First-principles data

O2_Se defect in free-standing single-layer 2H-WSe2; r2SCAN+rVV10; most stable charge with Fermi level in mid gap: 0.00 e
isolated ruthenium adatom on an unsupported 2H-WS2 monolayer; r2SCAN+rVV10; most stable charge with Fermi level in mid gap: 0.00 e
isolated lithium adatom on an unsupported 2H-MoTe2 monolayer; HSE06; most stable charge with Fermi level in mid gap: 1 e; highest stable charge: 1 e; lowest stable charge: 0.00 e
N on S's site in free-standing monolayer 1T-ZrS2; HSE06; most stable charge with Fermi level in mid gap: -1 e; highest stable charge: 1 e; lowest stable charge: -1 e